Calculated properties

| crystal | system | functional | remark | ferroelectric switching barrier [meV per formula unit] |
|---|---|---|---|---|
| wurtzite Al0.67Sc0.33N with La on 8.33% of the cation sites | (0001) film at +3% biaxial strain, one quasi-random Al28Sc16La4N48 cell, uniform polarization reversal through the layered hexagonal structure | HSE06 on r²SCAN+rVV10 geometries | not checked against measurements | 146.5 |